Calculated properties

compound  system  functional  remark  isotropic part of the ⁷⁵As hyperfine interaction [MHz]  b(⁷⁵As) (anisotropic hf term, A∥ = a + 2b) [MHz]
gallium arsenide  vacant gallium site (Va_{Ga}), charge -1, spin 1, about C3v symmetry, nucleus: As with 3 Ga at 2.43 Å, 3.63 Å from the atom with the most spin  r²SCAN on HSE06 geometries  probably depends on the cell's size; rough, as it's sensitive to the k-mesh; the isotropic part lacks core polarization; in a test radical the isotropic part was over 25% off the all-electron value  3.15  -1.72